First-principles data

La substituting for Si in a stack of amorphous SiO2 sandwiched between W(110) electrodes, with 1.8 nm⁻² of excess O, 3.0 Å from the electrode surface plane at interface 1, coordinated by 4 O, 8.8×10¹³ cm⁻² by r2SCAN meta-GGA (remark: one site in one model; the defect moves or rebonds away from this site; includes another atom's leaving its site) => change in the electrode's Bader electron count caused by the defect -0.41, shortest bond length of the La atom, to O 2.2 Å, QTAIM atomic charge of La 2.14 e
interfacial O in the Cu(111)/Ta-TaN(0001) coincidence interface (Ta-terminated TaN, WC structure type), energetically preferred site, 0.66 nm² of interface per solute atom, 4:3 surface cells matched at 30°, mismatch strain of -0.6% and -0.6% taken up by TaN by r2SCAN meta-GGA (remark: an idealized interface, with no sites tried inside the TaN) => solute-to-nearest-Cu distance for the O solute 1.99 Å, solute-to-nearest-Ta distance for the O solute 2.01 Å, solute-to-nearest-N distance for the O solute 2.63 Å, QTAIM charge of the O solute -1.25 e, Voronoi cell volume of the O solute 11.9 Å3
C (Fd-3m), Ru on C's site, neutral, 1e20 defects/cm³ by HSE06 (partly with r2SCAN force constants) + T-matrix and Boltzmann transport (remark: the same calculation in r2SCAN missed its lab check; from a small supercell, whose images affect the defect strongly) => LTC at room temperature with the defect modelled solely by its mass difference ΔM 590 W m⁻¹ K⁻¹, phonon thermal conductivity at room temperature with defect-induced force-constant changes but no mass difference 1120 W m⁻¹ K⁻¹
wurtzite AlN co-doped with Be (25% of cation sites) and Sn (25% of cation sites), zero stress, one Al24Be12Sn12N48 special quasirandom structure (SQS) by r2SCAN+rVV10 => ECN of N 3.8, mean interatomic distance from N to its bonded neighbors 1.898 Å
wurtzite Al0.67Sc0.33N co-doped with Ca (2.08% of cation sites) and Si (2.08% of cation sites), zero stress, one Al30Sc16SiCaN48 special quasirandom structure (SQS) by r2SCAN+rVV10 => average Born effective charge of Si perpendicular to the c axis 3.19 e, mean c-axis Born effective charge of Si 3.37 e, average Born effective charge of N perpendicular to the c axis -2.76 e, mean c-axis Born effective charge of N -2.93 e
isolated neutral Sc–Re atom pair, state: lowest found, energy reference: free atoms by scalar-relativistic r2SCAN (remark: not checked against measurements; lacks spin-orbit coupling, which matters here) => V(r = 1.6 Å) 2.760 eV, V(r = 1.8 Å) -1.149 eV, V(r = 2 Å) -2.507 eV
pristine TiN(100), intact adsorbed 1,2,4-triazole, 0.86 nm⁻² coverage by r2SCAN on r2SCAN+rVV10 geometries => work function after adsorption 2.71 eV
CuAl (No. 12), random substitution of copper by aluminum, Cu-site fraction 12%, overall site fraction 6.0/100 by r2SCAN on PBEsol geometries => approximate relative contribution of aluminum to the PDOS at EF 32 %, approximate relative contribution of copper to the PDOS at EF 68 %